Computed values

Compound & Symmetry & System & Method & Remark & Result \\
\hline
Ba2SrNBi & P4/mmm & - & PBEsol & - & volume per atom 31.2 Å^3/atom \\
Nb$_3$AsSe$_3$ & P6$_3$/m & - & GFN1-xTB (tight binding) & - & electronic DOS in a window of about ±0.4 eV centered on the Fermi energy 1.286 states/eV per atom \\
beta-LiPb & - & Ni$_\text{Li}$ defect, 6.25% Ni & vdW-DF-cx & - & electronic DOS in a window of about ±0.4 eV centered on the Fermi energy 0.382 states/eV per atom \\
Pt$_2$Si$_3$ (10$\bar{1}$0) surface & P6$_3$/mmc & 10.1 Å film & SG4 & - & WF 4.83 eV \\
MgBi2F12 & P-1 & sheet, 1 layer & r2SCAN+D3(BJ) & - & energy of cleavage 0.28 J m⁻² \\
Ca4ZnAl & P4/mmm & (110) surface, 10.4 Å film & HSE06 & doubtful: it includes the strain energy of another functional's geometry & surface energy 0.59 J m⁻² \\
NbPt$_8$ (001) surface & I4/mmm & 7.8 Å film & HSE06 & - & electronic DOS in a window of about ±0.2 eV centered on the Fermi energy 0.793 states/eV per atom \\
MgCd$_4$O$_5$ (110) surface & I4/mmm & 6.9 Å film & HSE06 & - & mean distance to the closest neighbouring atom 2.224 angstrom; slab thickness between the outermost nuclei 4.726 angstrom; shortest nearest-neighbor distance 2.037 angstrom \\